Calculated properties

When a surface Zn atom (bonded to H and 3 O; 0.9 Å below the adsorbate-free surface's top heavy atom) beside the adsorbed product of the step SiH3* → SiH2* + H* (earlier: SiH3(NiPr2) dissociates at its bond to NiPr2) on clean wurtzite ZnO(10-10) (surface concentration Γ = 0.75 nm⁻²) is calculated with r2SCAN+rVV10 (remark: the product may have lower forms), the bond length Zn-H is 1.81 Å, the shortest bond length Zn-O is 1.88 Å and the longest bond length Zn-O is 1.99 Å.

When a pair made of a Si-on-As substitution and a Si-on-As substitution in zinc blende gallium arsenide [#216] (charge -1, spin 1/2, about C2v symmetry, nucleus: As with 4 Ga at 2.45 to 2.49 Å, 4.01 Å from the atom with the most spin, mean of 2 alike) is calculated with DD-PBE0 on HSE06 geometries (remark: probably depends on the cell's size; the isotropic part lacks core polarization), the isotropic ⁷⁵As hyperfine coupling a is 13.8 MHz and the axial ⁷⁵As hyperfine coupling b (A∥ = a + 2b) is 17.4 MHz.

We ran r²SCAN on an O atom (bonded to 2 In and 1 Ga at 1.86 to 2.35 Å) in amorphous InGaO_x (In/Ga = 1/2) (no defects, quench #4) (remark: such values missed their lab check; a learned potential made the glass) and found that its quadrupole coupling C_Q of ¹⁷O is 4.20 MHz and its field-gradient asymmetry η is 0.49.

We ran r²SCAN on In-site Ni in the core of the 90° In-core Shockley partial in indium phosphide [#216] (Burgers vector 1/6⟨112⟩, line along ⟨110⟩, glide plane (111), core structure: glide set, with the double-period reconstruction, one defect per 16.7 Å of line) (remark: this method missed its lab check in Si; includes the potential of a charged line, which depends on the cell) and found that its binding energy to the dislocation (positive if they attract, Fermi level 0.54 eV above the valence band) is 0.98 eV and its binding energy to the dislocation (positive if they attract, Fermi level 1.03 eV above the valence band) is 0.32 eV.

We ran transition-state theory on r2SCAN+rVV10 on the Cr monomer at an A step (square microfacet) on Al(111) (remark: this method missed its lab check on barriers; the prefactor is assumed, and may be tenfold off; only a scale, as the barrier is under 3 kT) and found that its rate per path of descending the step by exchange (100 °C) is 1.5e+11 s⁻¹, its rate per path of descending the step by exchange (250 °C) is 3.2e+11 s⁻¹ and its rate per path of descending the step by exchange (400 °C) is 4.9e+11 s⁻¹.

We ran r2SCAN ΔSCF on an O atom (neighbours In at 2.08 Å (which has 5 O), In at 2.13 Å (6 O), In at 2.27 Å (6 O), In at 2.47 Å (7 O)) in amorphous In-Ga oxide (In:Ga = 2:1) (defect-free, quenched sample 8) (remark: not checked against measurements; a learned potential made the glass) and found that its core-level O 1s binding-energy shift (relative to its element's mean in the defect-free film) is -0.13 eV.

We ran r²SCAN on interstitial O near the a-HfO<sub>2</sub>/a-In<sub>2</sub>O<sub>3</sub> interface (3.1 Å from interface 1 in a-HfO<sub>2</sub>, bonded to 3 Hf for q = 0 and to 3 Hf for q = -2) (remark: one site in one model; includes a wider rearrangement of the stack; the defect moves or rebonds away from this site; not converged with the cell's size; its depth differs with its charge; the same calculation in HSE06 missed its lab check) and found that its transition level above valence band of amorphous In2O3 (0/-2) is 0.72 eV.

When thermal ALD of HfSi on HfSi(210) with Si termination (lattice axes b < c < a), Hf(N(CH<sub>3</sub>)<sub>2</sub>)4 then SiH<sub>2</sub>I<sub>2</sub> (doses: 10 Pa for 2 s then 100 Pa for 10 s, with 5 s purges) is calculated with a mean-field microkinetic model on optB88-vdW//rev-vdW-DF2 (worse than guessing on published processes) (remark: this model missed its lab check; growth from the precursor alone may be false; the model has no sink for the precursor's carbon, so any that stays limits growth; some by-products' volatility is assumed; saturation is unsure, as dense layers rebuild the surface; self-limited growth, off the film's composition, with solid C favoured), the net Hf growth per cycle (300 °C) is 0.82 atoms/nm² and the net Si growth per cycle (300 °C) is 1.6 atoms/nm².

We ran harmonic transition-state theory on optB88-vdW//rev-vdW-DF2 on the reaction MoO2(acac)2* → MoO(acac)2* + O* on Mo(110) precovered with 9.1 NH per nm² (1.75 nm² cell, acac: acetylacetonate) (remark: the same calculation in rev-vdW-DF2 missed its lab check on clean surfaces' barriers; the layer rearranges into a higher form than its reference, and a lower one may exist; the layer has a lower arrangement that the search missed; the barrier may be too high, as the path starts above the reactants' lowest state; may be too fast, as any rise to the separated fragments isn't counted) and found that its log10 of the forward rate constant in s⁻¹ (200 °C) is -11.4, its log10 of the forward rate constant in s⁻¹ (300 °C) is -7.1 and its log10 of the forward rate constant in s⁻¹ (400 °C) is -4.0.

We ran r²SCAN on diffusion of interstitial Ta in TiAlN<sub>2</sub> [#141] (atomically ordered alloy) (remark: not checked against measurements; a lower path may be missing) and found that its migration barrier (in all three dimensions) is 3.64 eV and its solution energy at the highest saddle (against bulk Ta) is 12.68 eV.

When GaSb (F-43m) with Zn on 3.12% of the Ga sites (5.5×10²⁰ cm⁻³) (periodic array of neutral dopants, at the undoped r2SCAN+rVV10 lattice, no spin-orbit coupling) is calculated with LAK on r2SCAN geometries (remark: the same calculation in HSE06 missed its lab check), the rise of the absorption edge is 0.457 eV, the optical effective mass of the holes is 0.326 m_e and the unscreened plasma energy is 1.52 eV.

When InSb (F-43m) with C on 3.12% of the Sb sites (4.5×10²⁰ cm⁻³) (periodic array of neutral dopants, at the undoped r2SCAN+rVV10 lattice, no spin-orbit coupling) is calculated with TASK on r2SCAN geometries (remark: the same calculation in HSE06 missed its lab check), the rise of the absorption edge (undoped host with as many holes in rigid bands) is 0.407 eV, the optical effective mass (undoped host with as many holes in rigid bands) is 0.362 m_e and the unscreened plasma energy (undoped host with as many holes in rigid bands) is 1.31 eV.

We ran LAK on r2SCAN geometries on an In atom (with a share of the trapped electrons; neighbours O at 2.12, 2.15, 2.18 and 2.20 Å; nearest metal In at 2.77 Å; 4.55 Å from the defect) at interstitial H (charge -1; as a hydroxyl; nearest metals In at 2.5 Å, Zn at 2.5 Å, In at 2.6 Å, In at 2.7 Å and In at 3.0 Å) in amorphous InZnO_x (In/Zn = 2/1) (remark: such values missed their lab check, which had only other elements; a learned potential made the glass; it may ionize in a larger cell; metals trap two of the electrons, and in HSE06 such forms are almost never as stable as charge +1) and found that its quadrupole coupling C_Q of ¹¹⁵In is -162 MHz and its field-gradient asymmetry η is 0.56.

We ran a mean-field microkinetic model on rev-vdW-DF2 (worse than guessing on published processes) on thermal ALD of Ru on Ru(0001) from Ru(CO)5, then H2O (doses: 10 Pa for 2 s then 100 Pa for 10 s, with 5 s purges) (remark: this model missed its lab check; the model has no sink for the precursor's carbon, so any that stays limits growth; unlimited, CVD-like growth from an endless supply of gas, with solid C favoured) and found that its net Ru growth per cycle (200 °C) is 1500 atoms/nm².

When wurtzite GaN with Mg on 25% of the cation sites and Ge on 25% of the cation sites (stress-free, one quasi-random Ga24Mg12Ge12N48 cell, lowest unconstrained path found for polarization reversal in 48 formula units) is calculated with r2SCAN+rVV10, the volume per cation site (at the transition state) is 23.55 Å³, the c/a ratio (at the transition state) is 1.624 and the theoretical band gap (at the transition state) is 1.57 eV.

When the gas-phase dissociation MnCp(CO)(NH3) → MnCp(NH3) + CO is calculated with ωB97M-V//ωB97X-D3(BJ) (remark: not checked against measurements; a ground state's spin is unsure), the bond dissociation energy at 0 K is 0.61 eV.